DFT results

r²SCAN+rVV10 run on a 2-atom Au cluster on TiN(111), with a full layer of O in the places of the next N, lowest heaped or upright form (remark: an idealized termination) finished: shortest Au-Au distance in the cluster = 2.46 Å, nearest-neighbour distance to surface O = 2.11 Å, cluster charge by Bader (QTAIM) partitioning = 0.06 e, net spin magnetisation of the cluster by Hirshfeld partitioning = 0.0 μ_B, cluster adhesion energy referenced to the unrelaxed gas-phase cluster in its supported shape (positive means bound) = 1.02 eV
RPBE run on Au_3 cluster adsorbed on Co(0001), lowest in energy among the heaped or upright isomers finished: shortest Au-Au distance in the cluster = 2.69 Å, nearest-neighbour distance to surface Co = 2.56 Å, cluster charge by Bader (QTAIM) partitioning = -0.67 e, net spin magnetisation of the cluster by Hirshfeld partitioning = 0.2 μ_B, cluster adhesion energy referenced to the unrelaxed gas-phase cluster in its supported shape (positive means bound) = 4.23 eV